| compound | symmetry | method | ΔHf [eV atom⁻¹] |
|---|---|---|---|
| rhombohedral YRhZrRuTe2 | R3m, no. 160 | PBEsol | -0.9 |